compound	symmetry	method	net magnetic moment μ [μB/atom]
Li₄CuCl₅	P4/nmm	DFT-r2SCAN	0.0
Ti2OS	P63/mmc	DFT-PBE	0.0
MgRh₄As₂	P4₂/mnm	DFT-r2SCAN	0.0
Mg₂FeAl₃S₈	R3m	DFT-r2SCAN	0.0
LuBiCl₆	C2	r²SCAN+rVV10	0.0
Mn3Co6Sn2As	Immm	DFT-r2SCAN	1.3
Rb₂Zn₃Ga₃As₆	R32	r²SCAN+rVV10	0.0
V3Rh	Pm-3n	DFT-r2SCAN	0.0
RbVO3	P4mm	DFT-r2SCAN	0.0
Cs₂Rh₂Sn₃O₁₀	C2/m	DFT-r2SCAN	0.0
Ca6MgPt3	P63mc	DFT-PBE	0.0
CaAg4SnTe4	P-3m1	HSEsol	0.0
Sr₂TiMoO₆	I4/m	r²SCANh	0.0
rock-salt CaSe	Fm-3m	HSEsol	0.0
ZrRhGa	P-62m	DFT-PBE	0.0
Ta₄Re₃Si	I4/mcm	DFT-r2SCAN	0.0
AlOBr	Pmmn	rev-vdW-DF2	0.0
K3NiOTe	P21/m	DFT-r2SCAN	0.0
Li₆CoAl₃	P4/mmm	DFT-PBE	0.0
NiMnO₂(OH)₂	C2/m	r²SCAN+rVV10	0.0
Na4Si5N8	P21212	DFT-r2SCAN	0.0
Ba₂AcNbO₆	Fm-3m	DFT-PBEsol	0.0
LuCuS2	P63mc	DFT-r2SCAN	0.0
Sr₂Bi	I4/mmm	r²SCAN+rVV10	0.0